With r2SCAN, we obtain for BaSrAg in I4mm an imaginary part of the dielectric constant due to interband transitions at 0.5 eV of 18, an imaginary part of the dielectric constant due to interband transitions at 0.75 eV of 22, an imaginary part of the dielectric constant due to interband transitions at 1 eV of 24, an imaginary part of the dielectric constant due to interband transitions at 1.25 eV of 26, an imaginary part of the dielectric constant due to interband transitions at 1.5 eV of 17 and an imaginary part of the dielectric constant due to interband transitions at 2 eV of 7.9.

Calculations on Sc6ZnP2Se3 in C2/m with r2SCAN yield an imaginary part of the dielectric constant due to interband transitions at 0.5 eV of 53, an imaginary part of the dielectric constant due to interband transitions at 0.75 eV of 30, an imaginary part of the dielectric constant due to interband transitions at 1 eV of 23, an imaginary part of the dielectric constant due to interband transitions at 1.25 eV of 16, an imaginary part of the dielectric constant due to interband transitions at 1.5 eV of 11 and an imaginary part of the dielectric constant due to interband transitions at 2 eV of 7.2.

Calculations on Mg3Au2Sn in P4/mmm with r2SCAN yield an imaginary part of the dielectric constant due to interband transitions at 3 eV of 5.1 and an imaginary part of the dielectric constant due to interband transitions at 5 eV of 2.2.

Calculations on Co3Ge in Cmcm with r2SCAN yield an imaginary part of the dielectric constant due to interband transitions at 3 eV of 12 and an imaginary part of the dielectric constant due to interband transitions at 5 eV of 8.1.

With r2SCAN, we obtain for Ti4VCo3 in Pmmm an imaginary part of the dielectric constant due to interband transitions at 3 eV of 25 and an imaginary part of the dielectric constant due to interband transitions at 5 eV of 8.5.

With r2SCAN, we obtain for Ca2Pt6P in C2/m an imaginary part of the dielectric constant due to interband transitions at 3 eV of 13 and an imaginary part of the dielectric constant due to interband transitions at 5 eV of 6.4.

Calculations on La5Te4S in I4/mmm with r2SCAN+rVV10 yield an imaginary part of the dielectric constant due to interband transitions at 3 eV of 2.3 and an imaginary part of the dielectric constant due to interband transitions at 5 eV of 9.3.

Calculations on Pd7Cu2 in P-31m with r2SCAN yield an imaginary part of the dielectric constant due to interband transitions at 3 eV of 9.4 and an imaginary part of the dielectric constant due to interband transitions at 5 eV of 5.6.

With r2SCAN, we obtain for Y5Ni2Sb in I4/mcm an imaginary part of the dielectric constant due to interband transitions at 3 eV of 9.6 and an imaginary part of the dielectric constant due to interband transitions at 5 eV of 6.9.

Calculations on LaMg6Ni6 in Immm with r2SCAN yield an imaginary part of the dielectric constant due to interband transitions at 0.5 eV of 109, an imaginary part of the dielectric constant due to interband transitions at 0.75 eV of 58, an imaginary part of the dielectric constant due to interband transitions at 1 eV of 41, an imaginary part of the dielectric constant due to interband transitions at 1.25 eV of 31, an imaginary part of the dielectric constant due to interband transitions at 1.5 eV of 28 and an imaginary part of the dielectric constant due to interband transitions at 2 eV of 15.

Calculations on Ca2ScPt3Si4 in P-4m2 with r2SCAN yield an imaginary part of the dielectric constant due to interband transitions at 0.5 eV of 59, an imaginary part of the dielectric constant due to interband transitions at 0.75 eV of 46, an imaginary part of the dielectric constant due to interband transitions at 1 eV of 23, an imaginary part of the dielectric constant due to interband transitions at 1.25 eV of 18, an imaginary part of the dielectric constant due to interband transitions at 1.5 eV of 13 and an imaginary part of the dielectric constant due to interband transitions at 2 eV of 18.

Calculations on Sc6GaAs2 in P-62m with r2SCAN yield an imaginary part of the dielectric constant due to interband transitions at 0.5 eV of 32, an imaginary part of the dielectric constant due to interband transitions at 0.75 eV of 25, an imaginary part of the dielectric constant due to interband transitions at 1 eV of 15, an imaginary part of the dielectric constant due to interband transitions at 1.25 eV of 15, an imaginary part of the dielectric constant due to interband transitions at 1.5 eV of 17 and an imaginary part of the dielectric constant due to interband transitions at 2 eV of 20.

Calculations on Ag4SeF in P2_1/m with r2SCAN yield an imaginary part of the dielectric constant due to interband transitions at 3 eV of 6.9 and an imaginary part of the dielectric constant due to interband transitions at 5 eV of 4.7.

Calculations on BaAgF4 in Cmcm with r2SCAN yield an imaginary part of the dielectric constant due to interband transitions at 0.5 eV of 2.1, an imaginary part of the dielectric constant due to interband transitions at 0.75 eV of 14, an imaginary part of the dielectric constant due to interband transitions at 1 eV of 4.9, an imaginary part of the dielectric constant due to interband transitions at 1.25 eV of 5.8, an imaginary part of the dielectric constant due to interband transitions at 1.5 eV of 11 and an imaginary part of the dielectric constant due to interband transitions at 2 eV of 0.36.

With r2SCAN, we obtain for SrIrInSn in R3m an imaginary part of the dielectric constant due to interband transitions at 3 eV of 5.9 and an imaginary part of the dielectric constant due to interband transitions at 5 eV of 5.3.

Calculations on CaYGa in P63/mmc with r2SCAN yield an imaginary part of the dielectric constant due to interband transitions at 3 eV of 12 and an imaginary part of the dielectric constant due to interband transitions at 5 eV of 7.2.

Calculations on LaMg4Co in Pmma with r2SCAN yield an imaginary part of the dielectric constant due to interband transitions at 3 eV of 11 and an imaginary part of the dielectric constant due to interband transitions at 5 eV of 3.7.

Calculations on Ca2Mg2Pd15 in R-3m with r2SCAN yield an imaginary part of the dielectric constant due to interband transitions at 3 eV of 11 and an imaginary part of the dielectric constant due to interband transitions at 5 eV of 4.6.

With r2SCAN, we obtain for AgZr3S6 in R-3 an imaginary part of the dielectric constant due to interband transitions at 0.5 eV of 4.7, an imaginary part of the dielectric constant due to interband transitions at 0.75 eV of 1.0, an imaginary part of the dielectric constant due to interband transitions at 1 eV of 0.35, an imaginary part of the dielectric constant due to interband transitions at 1.25 eV of 0.21, an imaginary part of the dielectric constant due to interband transitions at 1.5 eV of 0.19 and an imaginary part of the dielectric constant due to interband transitions at 2 eV of 3.7.

With r2SCAN, we obtain for half-Heusler MgCuBi in F-43m an imaginary part of the dielectric constant due to interband transitions at 0.5 eV of 0.37, an imaginary part of the dielectric constant due to interband transitions at 0.75 eV of 3.6, an imaginary part of the dielectric constant due to interband transitions at 1 eV of 9.5, an imaginary part of the dielectric constant due to interband transitions at 1.25 eV of 16, an imaginary part of the dielectric constant due to interband transitions at 1.5 eV of 20 and an imaginary part of the dielectric constant due to interband transitions at 2 eV of 14.

With r2SCAN, we obtain for La2MgNi4Sb3 in P-4m2 an imaginary part of the dielectric constant due to interband transitions at 3 eV of 8.3 and an imaginary part of the dielectric constant due to interband transitions at 5 eV of 10.

With r2SCAN, we obtain for PtAu15 in P-6m2 an imaginary part of the dielectric constant due to interband transitions at 0.5 eV of 44, an imaginary part of the dielectric constant due to interband transitions at 0.75 eV of 16, an imaginary part of the dielectric constant due to interband transitions at 1 eV of 10, an imaginary part of the dielectric constant due to interband transitions at 1.25 eV of 8.9, an imaginary part of the dielectric constant due to interband transitions at 1.5 eV of 9.1 and an imaginary part of the dielectric constant due to interband transitions at 2 eV of 7.2.

Calculations on Fe4Ga in I4/m with r2SCAN yield an imaginary part of the dielectric constant due to interband transitions at 0.5 eV of 49, an imaginary part of the dielectric constant due to interband transitions at 0.75 eV of 32, an imaginary part of the dielectric constant due to interband transitions at 1 eV of 23, an imaginary part of the dielectric constant due to interband transitions at 1.25 eV of 18, an imaginary part of the dielectric constant due to interband transitions at 1.5 eV of 17 and an imaginary part of the dielectric constant due to interband transitions at 2 eV of 16.

Calculations on CuAu4Si in P4/mmm with r2SCAN yield an imaginary part of the dielectric constant due to interband transitions at 0.5 eV of 80, an imaginary part of the dielectric constant due to interband transitions at 0.75 eV of 41, an imaginary part of the dielectric constant due to interband transitions at 1 eV of 29, an imaginary part of the dielectric constant due to interband transitions at 1.25 eV of 24, an imaginary part of the dielectric constant due to interband transitions at 1.5 eV of 16 and an imaginary part of the dielectric constant due to interband transitions at 2 eV of 7.8.